{"compound": "isolated slab with 6 metal-atom layers built from bulk P42/nmc HfO2 in the (001) orientation", "system": "hkl for a 3.6 × 3.6 × 5.2 Å cell, ε_biax = +3%, bare, symmetry enforced", "method": "LDA on r²SCAN+rVV10 geometries", "remark": "not checked against measurements", "energy of the equally strained parent crystal relative to the unstrained bulk monoclinic (P21/c) phase [meV per cation]": 277.2}
{"compound": "isolated slab with 8 metal-atom layers built from bulk P42/nmc Hf0.5Zr0.5O2 in the (100) orientation", "system": "indexed with a = 3.6 Å, b = 3.6 Å, c = 5.2 Å, alternating Hf/Zr planes, +1.5% in-plane biaxial strain, unpassivated", "method": "r²SCAN+rVV10", "remark": "not checked against measurements", "energy of the equally strained parent crystal relative to the unstrained bulk monoclinic (P21/c) phase [meV per cation]": 107.5}
{"compound": "freestanding ZrO2 membrane with (111) faces and 5 cation layers, derived from the polar oIII polymorph (Pca2_1)", "system": "polar c axis, +3% in-plane biaxial strain, unpassivated", "method": "PBEsol on r²SCAN+rVV10 geometries", "remark": "not checked against measurements", "energy of the equally strained parent crystal relative to the unstrained bulk monoclinic (P21/c) phase [meV per cation]": 118.1, "E_vac(P+ face) − E_vac(P− face) [eV]": -0.34}